SevenNet-l3i5 (machine-learned potential) gives monoclinic ordered Fe5Sn0.5Ge0.5 in C2/m, #12 a formation energy per atom of -0.05 eV per atom. HSE06 predicts that cubic CrAg3S4 in P-43m, #215 has a max. atomic spin moment ms of 2.191 Bohr magnetons. PBEsol predicts that tetragonal Pt3Ni5 in I-4m2, #119 has a DOS within ~0.2 eV of EF of 1.610 states/eV per atom, a spin polarisation near the Fermi level of -52.53 %, a modulus of rigidity (Hill average) of 96.89 GPa, a modulus of elasticity (Hill average) of 256.2 GPa, an elastic stiffness constant C11 of 315.7 GPa and an elastic stiffness constant C12 of 207.8 GPa. MACE-MPA-0 (machine-learned potential) gives rhombohedral Ba2IrAl in R3m, #160 a lowest q = 0 optical phonon frequency ν_opt (minus sign if imaginary) of 50.29 1/cm. PET-OMat-S+D3(BJ) (machine-learned potential) gives rhombohedral MgIn2S4 in R-3m, #166 (remark: without LO-TO splitting) a top zone-centre optical mode of 396 1/cm. MEAM (force field) predicts that rhombohedral W6Ni7 in R-3m, #166 (+1.5% equibiaxial strain in (0001), other strain components zero) has a total energy per atom referenced to zero strain of 155.6 meV per atom and a mean in-plane stress σ∥ (positive = tensile) of 1.017 GPa. PET-OMat-S (machine-learned potential) predicts that tetragonal Nb5CrMn4 in P4/mmm, #123 has a bulk elastic modulus of 205 GPa. BEEF-vdW predicts that tetragonal MnFe11Ag4Pd2Ni2 in I4mm, #107 has a magnetization M of 1.72 μ_B/atom. BEEF-vdW gives tetragonal BaAgPb6 in P4/mmm, #123 (with the lattice vectors of BaAgIn6) (remark: doubtful) a DOS within ~0.2 eV of EF of 0.378 states/eV per atom. PBEsol predicts that tetragonal Fe4Pt5Ni in P4/mmm, #123 (under 3 GPa pressure) has a magnetization M of 1.35 μ_B/atom. PBEsol gives BaSrCa2Bi2O in I4mm a V/N of 29.3 Å³ per atom. rev-vdW-DF2 gives C6H13ClN2 in Cmc21 (at 3 GPa) a calculated direct band gap of 5.074 eV.